Computed values

Crystal  Symmetry  System  Method  Remark  γ_surf [J/m²]
Al₃Co₂Ti₃  P6̄2m  (101̄0) face, 11.6 Å thin film  TM  doubtful: it includes the strain energy of another functional's geometry  2.86
CaSc₄Zn₅  P4/mmm  (110) face, 4.7 Å thin film  PET-OMAD-S (machine-learned potential)  -  1.14
TiTaAlN  P-6m2  (11-20) surface, 7.5 Å film  DFT-r2SCAN  -  2.43
Ag₂CuMg  Fm3̄m  (110) face, 4.4 Å thin film  SOGGA  doubtful: it includes the strain energy of another functional's geometry  1.16
Fe₂Mo  P6₃/mmc  (101̄0) face, 8.0 Å thin film  EAM (force field)  -  2.18
Mg₃Pt₂Rh  P3̄m1  (101̄0) face, 11.4 Å thin film  DFT-r2SCAN  -  1.87
InAl2NAs2  Cm  (010) surface, 3.7 Å film  DFT-PBEsol  -  0.54
MoTa₃W  C2/m  (001) face, 11.1 Å thin film  DFT-HSE06  doubtful: it includes the strain energy of another functional's geometry  3.68
In₄SbSe₃  I4/mmm  (100) face, 8.8 Å thin film  PET-MAD-S 1.6 (machine-learned potential)  -  0.31
AgNiSr₃  C2/m  (110) face, 12.0 Å thin film  MACE-MPA-0 (machine-learned potential)  -  0.50
ordered Ba₀.₇₅Ca₀.₂₅  P6̄m2  (112̄0) face, 8.4 Å thin film  WC  doubtful: it includes the strain energy of another functional's geometry  0.41
Ga₅Mn₂  P4/mbm  (100) face, 13.0 Å thin film  DFT-PBEsol  -  1.39
antifluorite Li₂O  -  (110) face, 11.3 Å thin film  PBEsol+D3(BJ)  doubtful: it includes the strain energy of another functional's geometry  1.59
LiP  P2₁/c  (010) face, 9.8 Å thin film  DFT (LDA)  doubtful: it includes the strain energy of another functional's geometry  0.87
Co₂Ti₂Y  I4/mmm  (100) face, 4.1 Å thin film  SevenNet-0 (machine-learned potential)  -  1.45
Ag₃AuIn  R3m  (112̄0) face, 8.9 Å thin film  DFT-PBEsol  -  0.87
Zr2FeSi2  P4/mbm  (100) surface, 12.3 Å film  DFT-HSE06  doubtful: it includes the strain energy of another functional's geometry  2.23
La₃Zn₂  I4/mmm  (101) face, 3.7 Å thin film  HISS  doubtful: it includes the strain energy of another functional's geometry  0.92
AlBaCu₂  R3̄m  (101̄0) face, 7.4 Å thin film  HSEsol  doubtful: it includes the strain energy of another functional's geometry  1.11
Ge₂MgPdSr  I4̄m2  (100) face, 8.6 Å thin film  r2SCAN+rVV10  -  1.20
AlMgY  P6₃/mmc  (101̄0) face, 17.4 Å thin film  DFT-r2SCAN  -  1.49
AgCoF4  Cmmm  (010) surface, 7.2 Å film  MACE-MPA-0 (machine-learned potential)  not the ground state  0.06
ordered Ba₀.₅Sr₀.₅  Fd3̄m  (311) face, 11.5 Å thin film  r2SCAN+SOC  -  0.40
AlCoCuRu  F4̄3m  (110) face, 4.1 Å thin film  HISS  doubtful: it includes the strain energy of another functional's geometry  1.50